DFT results

formula & case & functional & remark & thermodynamic threshold energy at 0 K [eV] \\
\hline
gas-phase electron–AsH2 collision process yielding the AsH⁺ fragment ion, a neutral H atom and 2 free electrons & - & PBE0-D3(BJ)//ωB97X-D3(BJ) & not checked against measurements & 12.51 \\
gas-phase dissociative electron attachment e⁻ + LaMe2(OH) → LaMe(OH)⁻ + CH3 & - & B2GP-PLYP-D3(BJ)//ωB97X-D3(BJ) & not checked against measurements & 1.84 \\
CO⁺ + GaH3 + 2e⁻ fragmentation channel of gas-phase GaH3(CO) under electron impact & - & ωB97M-V//ωB97X-D3(BJ) & not checked against measurements & 14.49 \\
gas-phase dissociative ionization e⁻ + ZnCl2(thf) → ZnCl2 + THF⁺ + 2 e⁻ & thf: tetrahydrofuran & B2GP-PLYP-D3(BJ)//ωB97X-D3(BJ) & not checked against measurements & 10.17 \\
the gas-phase ion-pair formation e⁻ + EtSH → CH2SH⁺ + CH3⁻ + e⁻ & parent molecule: ethanethiol & PBE0-D3(BJ)//ωB97X-D3(BJ) & not checked against measurements & 11.20 \\
the gas-phase dissociative electron attachment e⁻ + SiHBr3 → SiBr3⁻ + H & - & B2GP-PLYP-D3(BJ)//ωB97X-D3(BJ) & not checked against measurements & 0.58 \\
gas-phase dissociative ionization e⁻ + 2-C4F6 → CF3CC⁺ (rearranged) + CF3 + 2 e⁻ & parent molecule: hexafluoro-2-butyne & r²SCAN-D4//ωB97X-D3(BJ) & - & 15.16 \\
the gas-phase dissociative electron attachment e⁻ + AlMe(OH)2 → AlMe(OH) + OH⁻ & - & PBE0-D3(BJ)//ωB97X-D3(BJ) & not checked against measurements & 3.72 \\
gas-phase DEA channel YH2(NH2) + e⁻ → YH2 + NH2⁻ & - & PBE0-D3(BJ)//ωB97X-D3(BJ) & not checked against measurements & 3.69 \\
dissociative electron attachment to gas-phase RhF4 yielding F⁻ and RhF3 & - & r²SCAN-D4//ωB97X-D3(BJ) & not checked against measurements & 0.05 \\
gas-phase dissociative electron attachment e⁻ + SiH3(OPh) → SiH2(OPh)⁻ + H & - & CCSD(T)//ωB97X-D3(BJ) & not checked against measurements & 2.22 \\
the gas-phase dissociative electron attachment e⁻ + Sb(CF3)Cl2 → Sb(CF3)Cl⁻ + Cl & - & r²SCAN-D4//ωB97X-D3(BJ) & not checked against measurements & 1.33 \\
gas-phase dissociative ionization e⁻ + Ti(NH2)2(NMe2)2 → Ti(NH2)(NMe2)2⁺ + NH2 + 2 e⁻ & - & PBE0-D3(BJ)//ωB97X-D3(BJ) & not checked against measurements & 9.45 \\
gas-phase dissociative electron attachment e⁻ + MgH(NHMe) → Mg(NHMe)⁻ + H & - & r²SCAN-D4//ωB97X-D3(BJ) & not checked against measurements & 1.87 \\
gas-phase dissociative ionization e⁻ + Ti(NMe2)(OH)3 → Ti(NMe2)(OH)2⁺ + OH + 2 e⁻ & - & ωB97M-V//ωB97X-D3(BJ) & not checked against measurements & 11.09 \\
NH2⁺ + Sn(NH2) + 2e⁻ fragmentation channel of gas-phase Sn(NH2)2 under electron impact & - & r²SCAN-D4//ωB97X-D3(BJ) & not checked against measurements & 14.16 \\
gas-phase dissociative electron attachment e⁻ + HfCp(OH)3 → HfCp(OH)2 + OH⁻ & - & ωB97M-V//ωB97X-D3(BJ) & not checked against measurements & 3.67 \\
gas-phase dissociative ionization e⁻ + GaCl2(SMe) → GaCl2⁺ + SMe + 2 e⁻ & - & ωB97M-V//ωB97X-D3(BJ) & not checked against measurements & 11.37 \\
the gas-phase ion-pair formation e⁻ + YHCl2 → YCl2⁺ + H⁻ + e⁻ & - & CCSD(T)//ωB97X-D3(BJ) & not checked against measurements & 8.94 \\
CO⁺ + RuBr2(CO) + 2e⁻ fragmentation channel of gas-phase RuBr2(CO)2 under electron impact & - & CCSD(T)//ωB97X-D3(BJ) & not checked against measurements & 15.69 \\
electron-induced dipolar dissociation of gaseous HNC into NH⁻ and C⁺ & parent molecule: hydrogen isocyanide & B2GP-PLYP-D3(BJ)//ωB97X-D3(BJ) & not checked against measurements & 20.04 \\
gas-phase ion-pair dissociation e⁻ + SiFClI → SiClI⁺ + F⁻ + e⁻ & - & ωB97M-V//ωB97X-D3(BJ) & not checked against measurements & 10.34 \\
dissociative electron attachment to gas-phase As(O)H yielding AsH⁻ + O & - & B2GP-PLYP-D3(BJ)//ωB97X-D3(BJ) & not checked against measurements & 3.64 \\
gas-phase dissociative ionization e⁻ + Me2NNH2 → NMe2⁺ + NH2 + 2 e⁻ & parent molecule: 1,1-dimethylhydrazine & r²SCAN-D4//ωB97X-D3(BJ) & a ground state's spin is unsure; the ion is taken intact, though it has a lower isomer & 10.85 \\
OAc-loss channel giving rearranged [Co(OAc)]⁻ in gas-phase DEA to Co(OAc)2 & - & PBE0-D3(BJ)//ωB97X-D3(BJ) & not checked against measurements & 3.54 \\
the gas-phase dissociative electron attachment e⁻ + InBr3(py) → InBr2(py) + Br⁻ & py: pyridine & PBE0-D3(BJ)//ωB97X-D3(BJ) & not checked against measurements & 0.18 \\
gas-phase dissociative electron attachment e⁻ + In(CH2SiMe3)Cl2 → In(CH2SiMe3)Cl⁻ + Cl & - & ωB97M-V//ωB97X-D3(BJ) & not checked against measurements & 1.66 \\
the gas-phase dissociative ionization e⁻ + LaCl2(OiPr) → LaCl2⁺ + OiPr + 2 e⁻ & - & ωB97M-V//ωB97X-D3(BJ) & not checked against measurements & 10.97 \\
the gas-phase dissociative electron attachment e⁻ + Si2Cl6 → SiCl3⁻ + SiCl3 & - & B2GP-PLYP-D3(BJ)//ωB97X-D3(BJ) & not checked against measurements & 0.46 \\
gas-phase dissociative ionization e⁻ + nPrNH2 → CH3CH2CH2NH⁺ (rearranged) + H + 2 e⁻ & parent molecule: propylamine & ωB97M-V//ωB97X-D3(BJ) & - & 9.34 \\
gas-phase dissociative electron attachment e⁻ + In(C5Me5)Me → InMe⁻ + C5Me5 & - & r²SCAN-D4//ωB97X-D3(BJ) & not checked against measurements & 0.70 \\
dissociation of gas-phase NCl2Br on electron capture into neutral Cl and a loose fragment complex of overall formula NClBr⁻ & - & CCSD(T)//ωB97X-D3(BJ) & not checked against measurements & -0.75 \\